Calculated properties

1. ordered Rb0.5K0.5Cl (space group P4/mmm, tetragonal), (110) slab, 13.1-Å-thick slab: DFT-PBE surface formation energy 0.11 J/m²